Computed values

At the BEEF-vdW level, SrHg<sub>2</sub>InBi [C2/m] shows a mean atomic volume of 32.1 Å3/atom.
At the r²SCAN level, IrSn8 [P-62m] shows a near-Fermi-level density of states (DOS, window half-width ≈ 0.2 eV) of 0.468 states/eV per atom.
At the HSE06+D3(BJ) level, ordered Ta<sub>0.5</sub>Nb<sub>0.5</sub>S<sub>2</sub> [P2/m] (remark: doubtful: it includes the strain energy of another functional's geometry) shows a formation enthalpy of -1.19 eV/atom.
According to r²SCAN, In<sub>2</sub>HgTe<sub>2</sub> [P2<sub>1</sub>/m] has a computed bandgap of 0.00 eV.